Computed values

crystal; space group; functional; absorption cross section per unit volume of a small sphere in water from 400 to 700 nm [μm²/μm³]; absorption cross section per unit volume of a small sphere in water from 700 to 1350 nm [μm²/μm³]
Cu5ZnGa2; I4/mmm; DFT-r2SCAN; 15; 3.6